Calculated properties

fluorinated wurtzite ZnO(10-10) slab, 11.9 F per nm², Si atom (in Cl2HSi; bonded to H and 2 Cl, and to O of the surface) of reacted SiHCl3 (split into Cl2HSi (on O) and Cl (on Zn)), coverage 0.75 × 10¹⁴ cm⁻² by r2SCAN+rVV10 (remark: the surface is metastable, as it has a lower form; other products may be lower) → bond length Si-H 1.46 Å, shortest bond length Si-Cl 2.03 Å, longest bond length Si-Cl 2.07 Å, bond length Si-O (to the surface) 1.63 Å, height above the adsorbate-free surface's top heavy atom 0.1 Å